Computed values

At the rev-vdW-DF2//r²SCAN+rVV10 level, the clean Nb(110) surface after uptake of 19.6 F atoms/nm² (0.92 nm^2 surface supercell) (remark: a rebuilt layer, which a real surface needn't reach; r2SCAN+rVV10 missed its lab check on level shifts) shows an E_vac − EF of 5.89 eV and a work-function difference, modified minus unmodified surface of 1.17 eV.

According to rev-vdW-DF2, an ordered monolayer of the phosphonic acid C2H7O3P (R-PO(OH)2 → RPO3H* + ½ H2, R = ethyl) on bare Al(111) (remark: this kind of calculation missed its lab check) has an optimal packing density among 3.63, 4.15 and 4.84 (lowest energy per molecule) of 3.63 molecules/nm².

At the rev-vdW-DF2 level, AlH2(N(CH3)2) adsorbed on Al/Cu-terminated θ-CuAl2(101) shows a vibrational zero-point energy change accompanying adsorption of 0.04 eV, an adsorbate net charge from Bader charge analysis of -0.31 e, a work function shift on adsorption at 1 adsorbate per 1.41 nm² of -0.36 eV and a wavenumber of the stiffest harmonic adsorbate mode of 3000 1/cm.

At the r2SCAN level, an O atom (of a hydroxyl; neighbours Zn at 2.09 Å (which has 5 O), In at 2.21 Å (6 O), In at 2.39 Å (6 O); H at 0.972 Å; 0.97 Å from the defect) at interstitial H (charge -1; as a hydroxyl; nearest metals In at 2.5 Å, In at 2.6 Å, Zn at 2.6 Å, Zn at 2.7 Å and Zn at 2.7 Å) in amorphous multicomponent oxide with In, Ga and Zn cations in a mole ratio of 3:1:2 (remark: not checked against measurements; a learned potential made the glass; metals trap two of the electrons, and in HSE06 such forms are almost never as stable as charge +1; includes a lasting rearrangement of the glass; without the cell's charged background, about 0.2 eV higher per unit of positive charge; with the core hole its sign may differ) shows an O 1s binding energy shift in the initial-state approximation, relative to the O mean in the pristine film of 0.74 eV and a ΔEB(O 1s, initial state) with respect to the same site in the defect-free cell of 1.66 eV.

According to r²SCAN+rVV10//rev-vdW-DF2, HCOOH* dissociation into HCO* and OH* on Mo(110) with 7.1 preadsorbed CO per nm² (cell cross-section 1.12 nm^2) (remark: not checked against measurements; the layer rearranges into a higher form than its reference, and a lower one may exist) has a reaction energy for separately adsorbed reactants and products of -1.56 eV.

According to r²SCAN-D4/SMD//B3LYP-D4, the cleavage of the Si–O bond by aqueous OH⁻ in the Si(OH)3-OSi(OH)2F cluster model of SiO2 (3 additional explicit waters, etchant concentration 1 mol/L, associative mechanism, alternative to the lowest-energy path located) (remark: this method missed its lab check) has a Gibbs free energy of activation ΔG‡ at 25 °C for the greatest climb from the reactants or any previously reached minimum of 63.7 kJ/mol.

According to r2SCAN, a Zn atom (bonded to 4 O at 1.90 to 2.02 Å) in amorphous Ga-Zn oxide (Ga:Zn = 2:1) (defect-free, quenched sample 4) (remark: such values missed their lab check; a learned potential made the glass) has a ⁶⁷Zn quadrupolar coupling constant C_Q of 11.9 MHz and an EFG asymmetry parameter η of 0.63.

According to RPBE on rescaled r²SCAN geometries, a freestanding [100]-oriented nanowire, 0.97 nm in diameter, of Mo3Al intermetallic (space group Pm-3n, cubic) (24-atom Al6Mo18 repeat unit, axial transport at 300 K) (remark: not checked against measurements; functionals differ widely on its moments) has a ballistic electrical conductance for a chemical potential shift of -0.2 eV of 6.03 G₀, a ballistic electrical conductance for a chemical potential shift of -0.1 eV of 5.66 G₀, a ballistic electrical conductance for a chemical potential shift of +0.1 eV of 5.67 G₀ and a ballistic electrical conductance for a chemical potential shift of +0.2 eV of 6.64 G₀.

At the rev-vdW-DF2 level, SiH3CH3 adsorbed on Ni-terminated δ-Ni2Si(100) (axes b < a < c) precovered with 13.4 Si per nm² (1.05 nm² cell) (remark: this method missed its lab check on clean surfaces; it may split as it lands; it binds differently on the clean surface) shows a coverage-induced change in adsorption energy from the clean surface (positive if weaker) of 1.41 eV.

At the r²SCAN+rVV10 level, the reaction O-H* + SiH3(NEt2) → O-SiH3* + HNEt2 (first ligand exchange) on α-cristobalite SiO2(101) with a single-silanol surface concentration of 4.9 × 10¹⁴ cm⁻² (slab area 1.63 nm² per cell) shows an E_HOMO − E_vac of the slab after the reaction step with any gaseous product removed of -7.97 eV, an energy of the slab's lowest unoccupied state relative to the vacuum level after reaction and removal of any gas-phase product of -1.45 eV and a post-step minus pre-step surface dipole moment per cell (outward positive, any released gas excluded) of 0.18 e Å.

According to G0W0@ωB97X-D3(BJ)//ωB97X-D3(BJ), gaseous GeMe3(OMe) (name: methoxytrimethylgermane) has a vertical ionization energy from occupied level 7 (counted from the HOMO, degenerate levels as one) of 14.8 eV, a vertical ionization energy from occupied level 8 (counted from the HOMO, degenerate levels as one) of 15.1 eV, a vertical ionization energy from occupied level 9 (counted from the HOMO, degenerate levels as one) of 15.2 eV and a vertical ionization energy from occupied level 10 (counted from the HOMO, degenerate levels as one) of 16.9 eV.

According to r2SCAN, vacancy-assisted germanium migration in Ti2CN (space group I4_1/amd, tetragonal) (alloy with ordered site occupancy, diffusing atom at a Ti lattice site, forming a pair with a missing Ti atom) (remark: not checked against measurements) has an impurity–vacancy binding energy (positive if attractive) of 0.32 eV.

According to optB88-vdW//rev-vdW-DF2, the reaction Rh(C2H4)2(acac)* → Rh(C2H4)(acac)* + C2H4* on Rh(111) precovered with 11.4 Al per nm² (1.57 nm² cell, acac: acetylacetonate) (remark: the same calculation in rev-vdW-DF2 missed its lab check on clean surfaces' barriers; the layer has a lower arrangement that the search missed; the barrier may be far too high, as the path may not begin at the reactant's lowest pose; the surface itself rearranges; the search may have missed a lower arrangement of the layer) has an apparent activation energy relative to the gas-phase reactant of -3.67 eV.

According to harmonic transition-state theory on RPBE//rev-vdW-DF2, the reaction CoCp(CO)2* → Co(CO)2* + (Cp)* on Co/Si-terminated CoSi(100) precovered with 1.9 (Cp) per nm² (cell cross-section 1.56 nm^2) (remark: an adsorbed state may be short-lived; the barrier may be far too high, as the path may not begin at the reactant's lowest pose; may be too fast, as any rise to the separated fragments isn't counted) has a log₁₀ of the forward rate constant kf (s⁻¹) at 200 °C of 4.8, a log₁₀ of the forward rate constant kf (s⁻¹) at 300 °C of 6.5 and a log₁₀ of the forward rate constant kf (s⁻¹) at 400 °C of 7.6.

At the r2SCAN level, a Ga atom (bonded to 5 O; 3.70 Å from the defect) at an O vacancy holding one H (charge -1; as H on metal; the missing O was bonded to 3 Ga and 1 Zn; nearest metals Ga at 1.6 Å, Ga at 1.7 Å, Ga at 2.3 Å, Zn at 2.6 Å and Ga at 3.4 Å) in amorphous oxide of Ga and Zn in the atomic ratio 5:1 (remark: not checked against measurements; a learned potential made the glass; metals trap two of the electrons; without the cell's charged background, about 0.2 eV higher per unit of positive charge; with the core hole its sign may differ) shows a Ga 1s binding energy shift in the initial-state approximation, relative to the Ga mean in the pristine film of -0.04 eV and a ΔEB(Ga 1s, initial state) with respect to the same site in the defect-free cell of -0.07 eV.

According to DD-RSH-CAM, a titanium dopant on a lanthanum site in rhombohedral lanthanum aluminate (space group R-3c, rhombohedral) (remark: this method missed its lab check on levels) has a zero-phonon line for electron capture in charge state +1 of 3.47 eV, a dFC (electron capture, initial charge state +1) of 1.48 eV, a ⟨ħω⟩ (e⁻ capture, initial q = +1) of 76 meV, a lower bound on the Huang–Rhys factor S for electron capture in charge state +1 of 19.6, a classical ΔEb for nonradiative electron capture at charge +1 of 0.66 eV and a photoluminescence peak energy for radiative recombination of a conduction-band electron with the defect in charge state +1 of 1.98 eV.

At the optB86b-vdW level, monolayer ZrS2 on a polar monolayer of α-In2Se3-type In2Te3 (2×2 on √3×√3 cells, rotated by 30°, the polar layer strained to fit, the polar layer's dipole towards ZrS2, which lies on its fourfold side) (remark: not checked against measurements; rough, as the gap is nearly or fully closed) shows an electrostatic potential offset of the upper vacuum from the lower vacuum of -0.034 V.

At the CCSD(T)//ωB97X-D3(BJ) level, the gas-phase dissociative ionization e⁻ + AlCl2(NEt2) → AlCl(NEt2) + Cl⁺ + 2 e⁻ (remark: not checked against measurements) shows a thermochemical threshold at 0 K of 18.02 eV.

At the transition-state theory on RPBE//r²SCAN+rVV10 level, the reaction SiH2Cl2(g) + Cl* → H* + SiHCl3(g) (exchange with a surface group; the two bonds swap partners) at a surface Ge atom on Cl-covered Ge(001)-2×1 (2.56 nm² cell) (remark: not checked against measurements) shows a log₁₀ of the rate of crossing the barrier from the gas, per free site, in s⁻¹, at p = 1 Torr and T = 300 °C of -17.9, a log₁₀ of the rate of crossing the barrier from the gas, per free site, in s⁻¹, at p = 1 Torr and T = 400 °C of -15.0 and a log₁₀ of the rate of crossing the barrier from the gas, per free site, in s⁻¹, at p = 1 Torr and T = 500 °C of -12.9.

According to optB88-vdW//rev-vdW-DF2, the reaction 7/2 [AlCl3]2(g) + ZrF4(g) + 21/2 H2(g) → ZrAl3(s) + 4 AlF(g) + 21 HCl(g) (remark: this method missed its lab check, putting depositions too far uphill) has an electronic energy change of the reaction, ΔE of 31.63 eV, a Gibbs free energy of reaction at 200 °C and 1 bar partial pressure of each gas of 24.18 eV, a Gibbs free energy of reaction at 300 °C and 1 bar partial pressure of each gas of 22.67 eV and a Gibbs free energy of reaction at 400 °C and 1 bar partial pressure of each gas of 21.19 eV.

According to rev-vdW-DF2, a parallel bilayer of GaSe sliding from AbbA BccB to AbbA CaaC stacking (under a vertical pressure of 2 GPa, sites lettered from the bottom, anions in capitals) (remark: not checked against measurements; sensitive to the choice of valence shells) has a shear domain wall energy γDW from the Frenkel-Kontorova model of 0.975 eV/nm, a formation energy of a tensile domain wall within the FK model of 1.565 eV/nm and a tensile domain-wall width w from the Frenkel-Kontorova (FK) model of 4.55 nm.

According to HSE06+D3(BJ), an S vacancy decorated with 2 H atoms in the interfacial region of amorphous HfO2 on monolayer MoS2 (at a depth of 1.5 Å in single-layer MoS2 from interface 1) (remark: one site in one model; the passivant doesn't stay bonded at the defect; a broken-symmetry spin state; its depth differs with its charge) has a total spin magnetic moment (q = +1) of 1 Bohr magnetons and a largest Hirshfeld atomic magnetic moment, on Mo, in charge state +1 of 0.63 Bohr magnetons.

At the PBEsol level, the clean RuAl(110) surface with an adsorbed Ti_6 cluster (lowest-energy flat-lying configuration) shows a r_min(Ti-Ti) within the cluster of 2.57 Å, a shortest distance to a surface Ru atom of 2.15 Å, a qB(cluster) of 3.71 e, a Hirshfeld net spin population N↑ − N↓ of the cluster of 2.0 Bohr magnetons and an adhesion energy from a single-point free-cluster reference at the supported geometry (positive if bound) of 26.09 eV.

According to harmonic transition-state theory on rev-vdW-DF2, NH3* dissociation to NH2* + H* at the (100) surface of iridium (remark: this method missed its lab check on barriers) has a log₁₀ of the forward rate constant kf (s⁻¹) at 200 °C of 2.3, a log₁₀ of the forward rate constant kf (s⁻¹) at 300 °C of 4.0, a log₁₀ of the forward rate constant kf (s⁻¹) at 400 °C of 5.2, a base-10 logarithm of the per-site reverse rate constant in s⁻¹ at 300 °C and unit coverages of 1.1 and a log₁₀ of the surface reaction probability per collision from the gas phase at 300 °C of -0.3.

At the TASK on r²SCAN+rVV10 geometries level, a w-AlN(0001) capacitor (Pt(111) electrodes, shorted, V = 0) (8 cation planes thick, fcc Pt strained to fit the film, abrupt single-domain model, with 2/3 N added for each outermost cation at its top interface, at the top electrode) (remark: the same calculation in r2SCAN+rVV10 missed its lab check; an electrode reconstructed; includes any change in the interface's bonding) shows a change in electron barrier height on polarisation reversal (pointing away from the electrode minus towards it) of 0.52 eV.

According to RPBE//r²SCAN+rVV10, GaN(10-10), with one OH on each top Ga and one H on each top N, after adsorbing 8.1 HF per nm² (0.99 nm² cell) (remark: a rebuilt layer, which a real surface needn't reach) has a vacuum level shift relative to the unmodified surface, referenced to the electrostatic potential deep in the slab of -1.22 eV.

At the r2SCAN level, Al on Hf's site next to N on O's site in HfO2 (space group Pca21) (charge +3, at a 3-fold site of O, C1 symmetry, local vibrational mode: the 2nd highest of 2, an asymmetric O-N-O stretch) (remark: its lab check passed, but had no case like this) shows a harmonic vibrational wavenumber of 937 1/cm and a harmonic LVM frequency (defect nitrogen as ¹⁵N instead of ¹⁴N) of 919 1/cm.

At the rev-vdW-DF2//r²SCAN+rVV10 level, the etch reaction HfF4(s) + N2H4(g) → HfF4(N2H4)(g) of HfF4 bulk (space group C2/c) (remark: only r2SCAN+rVV10 has a lab check's verdict) shows an energy of the overall reaction per atom removed of 0.98 eV.

According to r2SCAN, brittle cleavage along a (10-10) sheet of Fe solutes occupying Al lattice sites in aluminum nitride (space group P6_3mc, hexagonal) (hexagonal wurtzite, iron sheet concentration 1.62 atoms per nm² or 1 for every 4 primitive 2D cells, uncharged cell, split between atomic planes spaced 1.79 Å, each surface exposing both Al and N) (remark: not checked against measurements) has a change in rigid work of separation per Fe atom relative to the pure crystal of -0.89 eV, an ideal cleavage strength (rigid separation) of 43.1 GPa and a change in peak cohesive stress (σ_max − σ_max,pure)/σ_max,pure of -3.2 %.

At the r²SCAN+rVV10 on rescaled r²SCAN geometries level, interstitial iodine in ruthenium monosilicide (space group Pm-3m, cubic) (lowest-energy site, I kicks out Si and occupies its site, I coordinated by 8 Ru and 7 Si, host Si displaced off-lattice, I referenced to HI with H2 as by-product) (remark: not checked against measurements; the small cell strains the interstitial, raising its energy) shows an E_sol (no ZPE) of 12.44 eV and a ZPE-corrected solution energy (ZPE from r2SCAN) of 12.47 eV.

At the r2SCAN level, an H atom (neighbours Ga at 1.53 Å (which has 3 O); nearest O at 2.60 and 2.65 Å) at interstitial H (charge -1; as H on metal; nearest metals Ga at 1.5 Å, Zn at 2.3 Å, Ga at 3.1 Å, Ga at 3.2 Å and Ga at 3.2 Å) in amorphous In-Ga-Zn oxide (In:Ga:Zn = 1:2:1) (remark: such values missed their lab check, which had only other elements; a learned potential made the glass; usually not the lowest form at this charge) shows a C_Q(²H) of 0.081 MHz and an EFG asymmetry parameter η of 0.13.

At the r²SCAN+rVV10 level, a •Si≡C_3 centre near the polar-face 4H-SiC/SiO2 interface (0.8 Å into the 4H-SiC from interface 1, the Si face, (0001), of 4H-SiC against SiO2, total charge 0, reaction: Si• + H2S → Si-SH + H) (remark: one path at one site in one model; not checked against measurements) shows an initial-state energy, EIS, with the lone neutral dangling bond and H2S in the gas phase as the energy zero of 0.24 eV.